Calculated properties

| Formula | Space group | System | Functional | Result |
|---|---|---|---|---|
| TiTaO4 | Pnc2 | - | PBEsol | volumetric mass density 7.373 g/cm3; mean NN distance 1.956 Å; lattice parameter a 5.042 Å; cell length b 4.652 Å; unit-cell edge length c 5.622 Å; average of the 6 shortest interatomic distances from the Ti site 2.022 Å |
| MgCd2ZnTe4 | Cm | +1.5% shear strain between [100] and [010] | GLLB-SC | electron band mass 0.12 m_0 |